We ran PBEsol on the (001) surface plane of HfTa2Si6 (C222) (19.9 Å film) and found that its density of states within about 0.2 eV of the Fermi level is 0.418 states/eV per atom.
When the (110) surface plane of Ta (tantalum) (Im-3m) (7.0 Å film) is calculated with r2SCAN, the density of states within about 0.2 eV of the Fermi level is 1.267 states/eV per atom.
When the (110) surface plane of InTe (indium monotelluride) (Fm-3m) (8.7 Å film) is calculated with revPBE+D3(BJ) (remark: doubtful), the density of states within about 0.2 eV of the Fermi level is 0.446 states/eV per atom.
We ran PBEsol on a (010)-oriented film of TaW (about 9 Å thick ({110} on the underlying cubic axes), with Nb for the outermost Ta) and found that its density of states within about 0.2 eV of the Fermi level is 0.768 states/eV per atom.
When the (010) surface of Pd2SiGe (Pmc21) (12.3 Å film) is calculated with r2SCAN, the density of states within about 0.2 eV of the Fermi level is 0.412 states/eV per atom.
We ran PBE on the (100) surface of W2MoSi6 (C2/m) (11.8 Å film) and found that its density of states within about 0.2 eV of the Fermi level is 0.363 states/eV per atom.
When the (001) surface plane of rocksalt hafnium carbide (Fm-3m) (7.0 Å film) is calculated with PBE, the density of states within about 0.2 eV of the Fermi level is 0.161 states/eV per atom.
When a 2D slab of TaS2 (tantalum disulfide) (R-3m) (1 layer) is calculated with rev-vdW-DF2, the density of states within about 0.2 eV of the Fermi level is 0.526 states/eV per atom.